DFT results

Calculations on an isolated slab with 6 metal-atom layers built from bulk P21/c Hf0.5Zr0.5O2 in the (010) orientation (alternating Hf and Zr planes, +3% biaxial strain, clean surfaces) with PBEsol on r²SCAN+rVV10 geometries (remark: not checked against measurements) yield a surface formation energy (mean of both faces, relative to the equally strained crystal) of 1.71 J/m2, an energy relative to the unstrained bulk monoclinic (P21/c) phase of 553.3 meV per cation, an energy of the corresponding bulk at the same strain with respect to unstrained monoclinic (P21/c) bulk of 51.4 meV per cation and a magnitude of the vacuum-level offset between the two faces of 0.07 eV.
With r²SCAN+rVV10 on rescaled PBEsol geometries, we obtain for the (5 -1 1) surface of TiN [Fm-3m] (unreconstructed, vicinal to (100), lowest-energy edge termination in PBEsol at midway chemical potentials, whose least coordinated atom is N with 3 neighbours, with 0.5 more N atoms per period than the crystal and its terraces would have) (remark: not checked against measurements) a surface formation energy (chemical potentials midway between the pure elements' limits) of 2.35 J/m2.
Calculations on the tetragonal niobium trialuminide(001) surface [I4/mmm, no. 139] (outer planes as cut: AlNb/Al2/AlNb/Al2 at depths of 0.0/2.2/4.3/6.5 Å, axes: 3.8 × 3.8 × 8.6 Å) with optB88-vdW//rev-vdW-DF2 (remark: not checked against measurements) yield a surface formation energy (at mid-range chemical potentials) of 2.33 J/m2.
Calculations on a free-standing (210)-cut slab of Pbca TiO2 (brookite) containing 5 layers of metal atoms (orientation given in the axes of a 9.2 × 5.4 × 5.1 Å cell, both faces clean) with r²SCAN on r²SCAN+rVV10 geometries (remark: not checked against measurements) yield a surface formation energy (mean of both faces) of 0.92 J/m2 and a magnitude of the vacuum-level offset between the two faces of 0.00 eV.
With one-shot HSE06 on r²SCAN+rVV10 orbitals and geometries, we obtain for a free-standing (111) film of 2 cation layers cut from polar orthorhombic (Pca21) ZrO2 (polar axis c, with 4 H2O taken up on each face and 1 × (H⁺ taken off on the positive face and H⁺ added on the negative face) per 46 Å² cell) (remark: not checked against measurements) a surface formation energy (mean of both faces, relative to the crystal and free H2O at 0 K) of -0.19 J/m2, a formation energy relative to monoclinic P21/c bulk and gas-phase H2O at 0 K of -73.1 meV per cation, a parent bulk phase energy with the monoclinic (P21/c) bulk set to zero of 62.4 meV per cation and a reaction energy per cell of the bare film taking up H2O (negative when exothermic) of -7.549 eV.
With one-shot HSE06 on r²SCAN+rVV10 orbitals and geometries, we obtain for a free-standing (110) film of 2 cation layers cut from rutile (P42/mnm) GeO2 (bare) (remark: not checked against measurements) a surface formation energy (mean of both faces) of 0.82 J/m2 and a relative energy with respect to the bulk rutile phase (P42/mnm) of 459.4 meV per cation.
With PBEsol on r²SCAN+rVV10 geometries, we obtain for a free-standing (001) film of 8 cation layers cut from polar orthorhombic (Pca21) HfO2 (polar axis c, with 1 × (F⁻ added on the positive face and O replaced by F on the negative face) per 26 Å² cell) (remark: not checked against measurements) a surface formation energy (mean of both faces, relative to the crystal and free HF and H2O at 0 K) of 1.11 J/m2, a total energy referenced to the monoclinic (P21/c) bulk crystal and isolated HF and H2O at T = 0 K of 287.6 meV per cation, a parent bulk phase energy with the monoclinic (P21/c) bulk set to zero of 60.0 meV per cation and an E_vac(P+ face) − E_vac(P− face) of -0.75 eV.
With r²SCAN+rVV10//rev-vdW-DF2, we obtain for the (101) surface of VAl3 [I4/mmm] (outer planes as cut: Al/Al/V/Al at depths of 0.0/0.9/1.7/2.6 Å, axes: 3.8 × 3.8 × 8.3 Å) (remark: not checked against measurements) a surface formation energy (at mid-range chemical potentials) of 2.13 J/m2.
Calculations on a substrate-free alpha-Ga2O3 film (R-3c corundum) with (11-20) orientation and 2 layers of cations (orientation given in the axes of a 5.0 × 5.0 × 13.4 Å cell, both faces clean) with r²SCAN on r²SCAN+rVV10 geometries (remark: not checked against measurements; it may have no barrier to the lower form; only metastable) yield a surface formation energy (mean of both faces) of 1.63 J/m2, an energy relative to the bulk β (C2/m) phase of 1013.1 meV per cation and a magnitude of the vacuum-level offset between the two faces of 0.00 eV.
Calculations on the (3 3 -2)-oriented surface of cubic tungsten [Im-3m, no. 229] (non-reconstructed, misoriented from the (110) plane) with PBEsol (remark: not checked against measurements) yield a surface formation energy of 3.94 J/m2.
Calculations on the (2 -1 1)-oriented surface of cubic ruthenium aluminide [Pm-3m, no. 221] (unreconstructed, vicinal to Al-ended (100), second lowest-energy edge termination in PBEsol at midway chemical potentials, whose least coordinated atom is Al with 4 neighbours, with 1 more Al atom per period than the crystal and its terraces would have) with RPBE on rescaled PBEsol geometries (remark: not checked against measurements) yield a surface formation energy (chemical potentials midway between the pure elements' limits) of 2.19 J/m2.
Calculations on the (001) surface of ZrAl3 [I4/mmm] (outer planes as cut: Al2/Zr/Al/Al2 at depths of 0.0/2.1/2.2/4.3 Å, axes: 4.0 × 4.0 × 17.3 Å) with RPBE//rev-vdW-DF2 (remark: not checked against measurements) yield a surface formation energy (at mid-range chemical potentials) of 1.39 J/m2.